Computed values

Crystal & Symmetry & System & Theory & Lowest optical phonon at Γ (negative if imaginary) by a learned potential [cm⁻¹] & Highest phonon at Γ without the LO shift by a learned potential [cm⁻¹] & Lowest phonon among the waves that double the cell (negative if imaginary) by a learned potential [cm⁻¹] & Most imaginary phonon (negative, or 0 if there is none) by a learned potential [cm⁻¹] & Top of the phonon spectrum by a learned potential [cm⁻¹] \\
\hline
Cs2BaO2 & I-42d & element: Ba & PET-OMAD, harmonic, on a structure that the potential relaxed and DFT didn't & 22 & 371 & -18 & -18 & 377 \\
RbKSiO3 & Ama2 & - & a learned potential, harmonic, on a structure that the potential relaxed and DFT didn't & 71 & 1034 & -48 & -49 & 1100 \\